{"formula": "InGaZnO₄ (amorphous)", "case": "O atom (bonded to 1 In, 1 Ga and 1 Zn; 3.04 Å from the defect) at an O vacancy (charge +2; the missing O was bonded to 2 In and 1 Ga; nearest metals In at 2.3 Å, In at 2.5 Å, Ga at 3.0 Å, In at 3.2 Å and Ga at 3.4 Å)", "xc": "DFT (r2SCAN)", "remark": "not checked against measurements; a learned potential made the glass; without the cell's charged background, about 0.2 eV higher per unit of positive charge; with the core hole its sign may differ", "O 1s XPS binding energy shift (initial-state approximation) referenced to the mean of all O sites in the defect-free film [eV]": 0.35, "initial-state O 1s core-level binding energy shift relative to the same atom in the defect-free structure [eV]": 0.44}